First-principles data

r2SCAN on HSE06 geometries predicts that a tungsten substitutional (W_C) in carbon (Fd-3m) (charge +1, spin 1/2, about D2d symmetry, nucleus: C with 4 C at 1.52 to 1.55 Å, 3.94 Å from the atom with the most spin, mean of 8 alike) has an integrated spin magnetization in the atom's Voronoi volume of 0.003 electrons.
ωB97M-V/C-PCM//B3LYP-D4 predicts that HO2⁻ cleavage of the Si–N bond in Si(NHSiH3)2(NH2)–NH2 (Si3N4 cluster model) in aqueous solution, without O–O bond scission (microsolvated by 3 extra waters, 1 mol/L etchant, associative route) (remark: this method missed its lab check; in ωB97M-V/SMD it lies below a neighboring minimum, so is no barrier from that side) has a ΔG(TS3, Si–N cleavage) vs. separated reactants at 25 °C of 20.6 kJ/mol.
HSE06 ΔSCF on r2SCAN+rVV10 geometries predicts that a Cl atom (in ClH2OSi; bonded to Si; accepting an H bond from O) of the adsorbed product of the step O-SiHCl2* + H2O → O-SiHCl(OH)* + HCl (earlier: SiHCl3 binds at O-H and loses Cl as HCl) on a-InGaZnO4 (6.9 OH/nm²) (adsorbate coverage of 0.86 per nm²) (remark: its lab check passed, but had no case like this; one small patch, and a learned potential made the glass; the surface is metastable, as it has a lower form; the product may have lower forms) has a binding energy E_b of the chlorine 2p3/2 level with respect to the vacuum level of the surface without adsorbates (calibrated to one measured line) of 204.45 eV.
RPBE//r2SCAN+rVV10 gives the reaction OH* + EtSH → SEt* + H2O (surface group's replacement) on hydroxylated hexagonal-phase La2O3 (0001) (OH coverage = 10.0 nm⁻²) (surface supercell of 1.20 nm²) (remark: not checked against measurements; a barrierless path may exist; a higher saddle may lie on the way; a lower path may exist; the product isn't quite the equation's; the saddle covers only a later part of the step; the saddle covers only part of the step) a back-reaction barrier (largest minimum-to-saddle climb) of 0.06 eV.
DFT-r2SCAN gives interstitial palladium diffusion in Ti2AlN (P63/mmc) (remark: not checked against measurements) a barrier to migration parallel to the (001) plane of 0.37 eV, an upper bound on the barrier to 3D long-range migration, E_m of 9.35 eV and a transition-state solution energy of Pd, highest saddle, vs. elemental bulk Pd of 1.10 eV.
PBE0-D3(BJ)//ωB97X-D3(BJ) predicts that the gas-phase dissociative electron attachment e⁻ + TaO(OH)(OtBu)2 → Ta(OH)(OtBu)2⁻ + O (remark: not checked against measurements) has a thermochemical reaction threshold ΔE(0 K) of 8.17 eV.
HSE06 on r2SCAN geometries gives an O atom (bonded to 4 Zn; 2.44 Å from the defect) at interstitial H (charge +1; as a hydroxyl; nearest metals Zn at 2.4 Å, Zn at 2.4 Å, Zn at 2.5 Å, Zn at 2.6 Å and In at 2.8 Å) in amorphous In-Zn-O with In:Zn = 1:2 (remark: such values missed their lab check; a learned potential made the glass) a ¹⁷O quadrupole coupling C_Q (eQV_zz/h) of -2.68 MHz.
transition-state theory on r2SCAN+rVV10 predicts that the reaction B-O + CH3OH → B-OCH3 + H-O of one molecule with one B-O bond in Si28B6P4O75 glass (a borophosphosilicate with Si, B and P in the atomic proportions 14:3:2) (attack on B in one BO3 unit, breaking a representative 1.36 Å bond to the O that bridges 1 B and 1 Si at 124°) (remark: not checked against measurements; the glass is a bond-switching model; no tunnelling or back reaction) has a log10 of the pre-exponential factor in s⁻¹ at 900 °C, including the zero-point contribution of 11.5.